| compound | case | theory | remark | result |
|---|---|---|---|---|
| H loss from cyclo[CH(O)CHCH₂CH₂CHCH]* to the surface, giving cyclo[CH(O)CHCHCH₂CHCH]* + H*, on Rh(100) | - | harmonic transition-state theory on r²SCAN+rVV10//rev-vdW-DF2 | the same calculation in rev-vdW-DF2 missed its lab check on barriers | log10 of the forward rate constant in s⁻¹ at 200 °C 11.2; log10 of the forward rate constant in s⁻¹ at 300 °C 11.4; log10 of the forward rate constant in s⁻¹ at 400 °C 11.6; base-10 logarithm of the per-site reverse rate constant in s⁻¹ at 300 °C and unit coverages 5.1 |
| reaction Ir(MeCp)(chd)* → Ir(chd)* + (MeCp)* on Ir(100) | chd: 1,3-cyclohexadiene | harmonic transition-state theory on optB88-vdW//rev-vdW-DF2 | the same calculation in rev-vdW-DF2 missed its lab check on barriers; an adsorbate's ring lies on the surface, and has nearly left its metal | log10 of the forward rate constant in s⁻¹ at 200 °C 7.3; log10 of the forward rate constant in s⁻¹ at 300 °C 8.4; log10 of the forward rate constant in s⁻¹ at 400 °C 9.2 |